Computed values

* Br3Cl3Rb2Te [R3m, no. 160], uniaxially strained by +4.5% along [11-20], zero transverse strain: HSE06@PBE calculated smallest valence-to-conduction band gap at the same k-point 3.179 eV
* CuSe (cupric selenide), 2D sheet: PBEsol (remark: without LO-TO splitting) ω_max(Γ) 237 cm⁻¹
* ordered Hf0.5Zr0.25Ti0.25O2 [Cmm2, no. 35], uniaxial [100] strain of -2%: PBE volume 12.1 Å³ per atom
* Ni3P [I-4]: revPBE mean density of states in a window of roughly ±0.4 eV centred on E_F 0.666 states/eV per atom
* cubic Laves phase Ru2Th, ε_biax = +2% in the (001) plane: PBEsol (remark: doubtful: the average over energy may be far from the value at the Fermi level itself, and can even change the other way) mean density of states in a window of roughly ±0.2 eV centred on E_F 1.182 states/eV per atom
* Tl2O, sheet: HSE06@PBE EA 3.84 eV
* LiAg2Al [Pm-3m]: PBEsol+D3(BJ) (remark: doubtful: it includes the strain energy of another functional's geometry) ΔE vs. Fm-3m order 63.60 meV per atom
* CoFe3 [P4/mmm, no. 123], ε_biax = -0.75% in the (001) plane: PBE calculated energy gap 0.00 eV
* ordered Sc0.5In0.5N [R-3m, no. 166], ε_biax = +2% in the (10-10) plane: PBE volume 12.6 Å³ per atom
* H6HgPb2 [I4/mmm, no. 139]: LDA ΔE_f 0.25 eV per atom
* NiO [P42/mmc], +2% uniaxial strain along [100], other dimensions held: SevenNet-l3i5 (machine-learned potential) wavenumber of the lowest-lying optical phonon at the Brillouin zone centre (negative if imaginary) 113.8 cm⁻¹
* CPbSiSn, 2D sheet: RPBE (remark: doubtful) E_vac − E_F 4.08 eV